Cu2O (Pn-3m) (+4.5% uniaxial strain along [110]) was studied in DFT (PBEsol), where its strain-induced change in total energy equals 0.900 meV/atom and its uniaxial stress σ (positive in tension) equals 0.518 GPa.